isolated slab with 6 metal-atom layers built from bulk ferroelectric Pca21 Hf0.5Zr0.5O2 in the (111) orientation, polar axis c, Hf and Zr in alternate planes, with 1 × (OH⁻ added on the positive face and H⁺ added on the negative face), doped with 1 La for Hf and 1 interstitial H per 45 Å² cell, dopants in the outermost cation layer at the polarization's positive face | r²SCAN+rVV10 (remark: not checked against measurements) | average effective coordination number (ECN) of lanthanum atoms: 6.0 | mean La bond distance: 2.425 angstrom | average Bader effective charge of La: 2.19 e | distance between the closest pair of La and H atoms: 4.13 angstrom | average change in the vectors between bonded atoms far from any dopant: 0.00 angstrom